r2SCAN+rVV10 gives tetragonal GaGe$_2$Bi (space group I$\bar{4}$2d) a net moment of 0.0 μB per atom.

r2SCAN+rVV10 gives AgCu3S8 (space group R-3) a net moment of 0.0 μB per atom.

r2SCAN predicts that cubic Mn$_2$WGa (space group Fm$\bar{3}$m) has a net moment of 1.3 μB per atom.

r2SCAN+rVV10 gives monoclinic Sc$_3$InSe$_4$ (space group P2/m) a net moment of 0.0 μB per atom.

r2SCAN+rVV10 predicts that monoclinic Pd$_2$HfTaSe$_6$ (space group P2/m) has a net moment of 0.0 μB per atom.

r2SCAN+U+rVV10 gives monoclinic Ta$_2$MoO$_7$ (space group P2$_1$/c) (remark: the magnetic order is undecided) a net moment of 0.2 μB per atom.

r2SCAN predicts that trigonal Sr$_2$Mg$_{12}$Pb$_7$ (space group P$\bar{3}$) has a net moment of 0.0 μB per atom.

r2SCAN gives ScB (space group Pmmm) a net moment of 0.0 μB per atom.